Calculated properties

When the reaction [C6H6N]* + Mo(C6H6)2 → [C6H6N]Mo(C6H6)* + C6H6 at a full inhibitor layer of aniline (bound by aniline + OH* → C6H6N* + H2O; 4.5 per nm²) on a-Al2O3 slab with 7.2 surface OH per nm² (1.11 nm² cell, gas at 10 Pa) is calculated with transition-state theory on HSE06-D3(BJ)//r²SCAN+rVV10 (remark: not checked against measurements; a higher saddle may lie on the way; from a constrained structure, not a true saddle; one patch of a glass that a learned potential made; the slab has a lower form; with estimated vibrations), the Arrhenius activation energy of the reaction from the adsorbed state (250 °C) is 5.59 eV, the log10 of the rate constant of the reaction from the adsorbed state in s⁻¹ (250 °C) is -40.4 and the log10 of the reverse rate constant in s⁻¹ (250 °C) is -16.6.

When the reaction [C6H6N]* + HfCp2Me2 → Me* + [C6H6N]Hf(C5H5)2Me (HfCp2Me2 = bis(cyclopentadienyl)dimethylhafnium) at a full inhibitor layer of aniline (bound by aniline + OH* → C6H6N* + H2O; 4.2 per nm²) on a-HfO2 slab with 6.7 surface OH per nm² (1.19 nm² cell, gas at 10 Pa) is calculated with transition-state theory on optB88-vdW//r²SCAN+rVV10 (remark: not checked against measurements; one patch of a glass that a learned potential made; with estimated vibrations), the Arrhenius activation energy of the reaction from the adsorbed state (250 °C) is 2.33 eV, the log10 of the rate constant of the reaction from the adsorbed state in s⁻¹ (250 °C) is -11.1, the log10 of the reverse rate constant in s⁻¹ (250 °C) is -8.7, the Arrhenius activation energy of desorption of the gaseous product (250 °C) is 1.19 eV, the log10 of the rate constant of desorption of the gaseous product in s⁻¹ (250 °C) is 8.3 and the log10 of the reaction probability per collision (250 °C) is -21.8.

We ran transition-state theory on r²SCAN+rVV10 on the reaction SiH3Me → SiH2Me* + H* (SiH3Me = methylsilane) on bare Si(100) in the p(2×2) buckled-dimer reconstruction (1.18 nm² cell, gas at 10 Pa) (remark: this method missed its lab check on sticking probabilities; a lower path may exist) and found that its Arrhenius activation energy of the reaction from the adsorbed state (250 °C) is 0.27 eV, its log10 of the prefactor of the reaction from the adsorbed state in s⁻¹ (250 °C) is 12.3, its log10 of the rate constant of the reaction from the adsorbed state in s⁻¹ (250 °C) is 9.6, its log10 of the reverse rate constant in s⁻¹ (250 °C) is -6.7 and its log10 of the reaction probability per collision (250 °C) is -1.1.

When the reaction N-H* + Hf(NMe2)4 → N-Hf(NMe2)3* + HNMe2 (Hf(NMe2)4 = tetrakis(dimethylamido)hafnium) at a full inhibitor layer of benzotriazole (bound by benzotriazole + NH2* → C6H4N3* + NH3; 3.4 per nm²), less one molecule per cell, on amorphous Si3N4 surface with 4.3 NH2 nm⁻² and 4.3 NH nm⁻² (1.16 nm² cell, gas at 10 Pa) is calculated with transition-state theory on HSE06-D3(BJ)//r²SCAN+rVV10 (remark: not checked against measurements; its edge-sharing tetrahedra may be unusually reactive; one patch of a glass that a learned potential made; the slab has a lower form; with estimated vibrations), the Arrhenius activation energy of the reaction from the adsorbed state (250 °C) is 1.63 eV, the log10 of the rate constant of the reaction from the adsorbed state in s⁻¹ (250 °C) is -7.2, the log10 of the reverse rate constant in s⁻¹ (250 °C) is 11.3 and the log10 of the reaction probability per collision (250 °C) is -16.8.

When the reaction Ru(chd)(CO)3 → C9H7O3Ru* + H* (by C-H scission; Ru(chd)(CO)3 = tricarbonyl(1,3-cyclohexadiene)ruthenium) at a full inhibitor layer of ethanol (bound by EtOH → C2H5O* + ½ H2; 5.7 per nm²), less one molecule per cell, on bare Ru(0001) (1.57 nm² cell, gas at 10 Pa) is calculated with transition-state theory on rev-vdW-DF2//r²SCAN+rVV10 (remark: not checked against measurements; an unconfirmed saddle; the inhibitors move aside, over an unknown barrier; with estimated vibrations), the Arrhenius activation energy of the reaction from the adsorbed state (250 °C) is 1.01 eV, the log10 of the rate constant of the reaction from the adsorbed state in s⁻¹ (250 °C) is 0.5, the log10 of the reverse rate constant in s⁻¹ (250 °C) is 4.7 and the log10 of the reaction probability per collision (250 °C) is -12.8.

We ran transition-state theory on r²SCAN+rVV10 on the reaction pyrrole → C4H4N* + H* (by C-H scission) on pristine W(110) (1.13 nm² cell, gas at 10 Pa) (remark: this method missed its lab check on sticking probabilities) and found that its Arrhenius activation energy of the reaction from the adsorbed state (250 °C) is 0.74 eV, its log10 of the prefactor of the reaction from the adsorbed state in s⁻¹ (250 °C) is 13.7, its log10 of the rate constant of the reaction from the adsorbed state in s⁻¹ (250 °C) is 6.6, its log10 of the reverse rate constant in s⁻¹ (250 °C) is 1.8 and its log10 of the reaction probability per collision (250 °C) is 0.0.

When the reaction Ru(tmm)(CO)3 → Ru(tmm)(CO)2* + CO (Ru(tmm)(CO)3 = tricarbonyl(trimethylenemethane)ruthenium) at a full inhibitor layer of (dimethylamino)trimethylsilane (bound by SiMe3(NMe2) + H* → SiC3H9* + C2H7N; 3.9 per nm²) on a-Ta2O5 slab with 4.7 surface OH per nm² (1.27 nm² cell, gas at 10 Pa) is calculated with transition-state theory on HSE06-D3(BJ)//r²SCAN+rVV10 (remark: not checked against measurements; from a constrained structure, not a true saddle; one patch of a glass that a learned potential made; the slab has a lower form; with estimated vibrations), the Arrhenius activation energy of the reaction from the adsorbed state (250 °C) is 6.15 eV, the log10 of the rate constant of the reaction from the adsorbed state in s⁻¹ (250 °C) is -46.4 and the log10 of the reaction probability per collision (250 °C) is -59.6.

When the reaction N-H* + SiMe3(NMe2) → N-SiMe3* + HNMe2 (SiMe3(NMe2) = (dimethylamino)trimethylsilane) on AlN(0001) with 3/4 ML NH2 and 1/4 ML NH3 on the top-layer Al atoms (1.00 nm² cell, gas at 10 Pa) is calculated with transition-state theory on HSE06-D3(BJ)//r²SCAN+rVV10 (remark: r2SCAN+rVV10 missed its lab check on sticking probabilities; a lower path may exist; the polar slab has an unscreened field), the Arrhenius activation energy of the reaction from the adsorbed state (250 °C) is 2.79 eV, the log10 of the rate constant of the reaction from the adsorbed state in s⁻¹ (250 °C) is -16.9, the log10 of the reverse rate constant in s⁻¹ (250 °C) is -9.3 and the log10 of the reaction probability per collision (250 °C) is -29.2.

When the reaction [C2H3O2]* + Hf(NMe2)4 → NMe2* + [C2H3O2]Hf(NMe2)3* (Hf(NMe2)4 = tetrakis(dimethylamido)hafnium) at a full inhibitor layer of acetic acid (bound by AcOH + OH* → C2H3O2* + H2O; 5.6 per nm²) on Cu2O(100) with 5.6 bridging OH per nm² (a model of copper's native oxide) (1.43 nm² cell, gas at 10 Pa) is calculated with transition-state theory on rev-vdW-DF2//r²SCAN+rVV10 (remark: not checked against measurements; an unconfirmed saddle; with estimated vibrations), the Arrhenius activation energy of the reaction from the adsorbed state (250 °C) is 1.58 eV, the log10 of the rate constant of the reaction from the adsorbed state in s⁻¹ (250 °C) is -2.1 and the log10 of the forward rate per site in s⁻¹, ignoring the reverse reaction (250 °C) is -20.0.

We ran transition-state theory on rev-vdW-DF2//r²SCAN+rVV10 on the reaction MoOF4 → MoOF3* + F* on pristine Cu(111) (0.88 nm² cell, gas at 10 Pa) (remark: this method missed its lab check on sticking probabilities; the saddle may be that of another motion) and found that its Arrhenius activation energy of the reaction from the adsorbed state (250 °C) is 0.74 eV, its log10 of the rate constant of the reaction from the adsorbed state in s⁻¹ (250 °C) is 5.6, its log10 of the reverse rate constant in s⁻¹ (250 °C) is 11.0 and its log10 of the forward rate per site in s⁻¹, ignoring the reverse reaction (250 °C) is -2.3.

We ran transition-state theory on optB88-vdW//r²SCAN+rVV10 on the reaction [C4H9O3P]H* + Hf(MeCp)2Me(OMe) → [C4H9O3P]Hf(MeCp)2(OMe)* + CH4 (Hf(MeCp)2Me(OMe) = methoxo(methyl)bis(methylcyclopentadienyl)hafnium) at a full inhibitor layer of butylphosphonic acid (bound by BuPO3H2 + OH* → PC4H10O3* + H2O; 3.4 per nm²) on a-SiO2 slab with 4.1 surface OH per nm² (1.45 nm² cell, gas at 10 Pa) (remark: not checked against measurements; from a constrained structure, not a true saddle; one patch of a glass that a learned potential made; the slab has a lower form; the top may be a constrained point on the way into the layer; with estimated vibrations) and found that its Arrhenius activation energy of the reaction from the adsorbed state (250 °C) is 1.44 eV, its log10 of the rate constant of the reaction from the adsorbed state in s⁻¹ (250 °C) is -2.7 and its log10 of the reaction probability per collision (250 °C) is -10.5.

We ran transition-state theory on rev-vdW-DF2//r²SCAN+rVV10 on the reaction Hf(NMe2)4 → C8H23HfN4* + H* (by C-H scission; Hf(NMe2)4 = tetrakis(dimethylamido)hafnium) at a full inhibitor layer of (dimethylamino)trimethylsilane (bound by SiMe3(NMe2) → SiC5H14N* + ½ H2; 2.0 per nm²) on pristine Mo(110) (1.54 nm² cell, gas at 10 Pa) (remark: not checked against measurements; an unconfirmed saddle; the inhibitors move aside, over an unknown barrier; with estimated vibrations) and found that its Arrhenius activation energy of the reaction from the adsorbed state (250 °C) is 0.91 eV, its log10 of the rate constant of the reaction from the adsorbed state in s⁻¹ (250 °C) is 0.4, its log10 of the reverse rate constant in s⁻¹ (250 °C) is 10.1 and its log10 of the reaction probability per collision (250 °C) is -15.1.

We ran transition-state theory on rev-vdW-DF2//r²SCAN+rVV10 on the reaction [C5H7O2]* + Mo(PhEt)2 → [C5H7O2]Mo(PhEt)* + PhEt (Mo(PhEt)2 = bis(ethylbenzene)molybdenum) at a full inhibitor layer of acetylacetone (enol) (bound by Hacac → C5H7O2* + ½ H2; 3.4 per nm²) on clean (100) surface of TiN (1.78 nm² cell, gas at 10 Pa) (remark: not checked against measurements; a higher saddle may lie on the way; from a constrained structure, not a true saddle; with estimated vibrations) and found that its Arrhenius activation energy of the reaction from the adsorbed state (250 °C) is 4.38 eV, its log10 of the rate constant of the reaction from the adsorbed state in s⁻¹ (250 °C) is -29.4 and its log10 of the reaction probability per collision (250 °C) is -43.2.

We ran transition-state theory on r²SCAN+rVV10 on the reaction Ru(tmm)(CO)3 → Ru(tmm)(CO)2* + CO (Ru(tmm)(CO)3 = tricarbonyl(trimethylenemethane)ruthenium) at a full inhibitor layer of acetic acid (bound by AcOH + OH* → C2H3O2* + H2O; 4.1 per nm²) on a-TiO2 slab with 4.1 surface OH per nm² (1.46 nm² cell, gas at 10 Pa) (remark: not checked against measurements; an unconfirmed saddle; one patch of a glass that a learned potential made; with estimated vibrations) and found that its Arrhenius activation energy of the reaction from the adsorbed state (250 °C) is 1.90 eV, its log10 of the prefactor of the reaction from the adsorbed state in s⁻¹ (250 °C) is 12.7, its log10 of the rate constant of the reaction from the adsorbed state in s⁻¹ (250 °C) is -5.5, its log10 of the reverse rate constant in s⁻¹ (250 °C) is 8.6 and its log10 of the reaction probability per collision (250 °C) is -16.6.

When the reaction HfCl4 → HfCl3* + Cl* at a full inhibitor layer of butanethiol (bound by BuSH → C4H9S* + H*; 2.5 per nm²) on bare TiC(100) (1.21 nm² cell, gas at 10 Pa) is calculated with transition-state theory on rev-vdW-DF2//r²SCAN+rVV10 (remark: not checked against measurements; an unconfirmed saddle; with estimated vibrations), the Arrhenius activation energy of the reaction from the adsorbed state (250 °C) is 0.97 eV, the log10 of the rate constant of the reaction from the adsorbed state in s⁻¹ (250 °C) is 3.7, the log10 of the reverse rate constant in s⁻¹ (250 °C) is 10.0 and the log10 of the forward rate per site in s⁻¹, ignoring the reverse reaction (250 °C) is 3.6.

When the reaction HfCl4 → HfCl3* + Cl* at a full inhibitor layer of 3-hexyne (bound by hexyne → C6H9* + H*; 2.6 per nm²), less one molecule per cell, on clean C54-TiSi2(001) surface (1.57 nm² cell, gas at 10 Pa) is calculated with transition-state theory on optB88-vdW//r²SCAN+rVV10 (remark: not checked against measurements; from a constrained structure, not a true saddle; the slab has a lower form; with estimated vibrations), the Arrhenius activation energy of the reaction from the adsorbed state (250 °C) is 0.95 eV, the log10 of the rate constant of the reaction from the adsorbed state in s⁻¹ (250 °C) is 4.0, the log10 of the reverse rate constant in s⁻¹ (250 °C) is 8.6 and the log10 of the forward rate per site in s⁻¹, ignoring the reverse reaction (250 °C) is 3.7.

When the reaction Ru(EtCp)2 → C14H17Ru* + H* (by C-H scission, and then H2O leaves to the gas, taking the surface's OH with it; Ru(EtCp)2 = bis(ethylcyclopentadienyl)ruthenium) on wurtzite CoO(0001) with 5.7 bridging OH per nm² (a model of cobalt's native oxide) (1.40 nm² cell, gas at 10 Pa) is calculated with transition-state theory on r²SCAN+rVV10 (remark: this method missed its lab check on sticking probabilities; an approximate top, which may be no true saddle; other bonds change too), the Arrhenius activation energy of the reaction from the adsorbed state (250 °C) is 0.81 eV, the log10 of the prefactor of the reaction from the adsorbed state in s⁻¹ (250 °C) is 12.9, the log10 of the rate constant of the reaction from the adsorbed state in s⁻¹ (250 °C) is 5.1, the log10 of the reverse rate constant in s⁻¹ (250 °C) is 9.0 and the log10 of the reaction probability per collision (250 °C) is -7.2.